## strontium calcium germanide (SrCa3Ge2) (space group Pmc2_1, orthorhombic), (010) slab, d_slab = 9.0 Å
HSE12s results
calculated smallest direct gap: 0.322 eV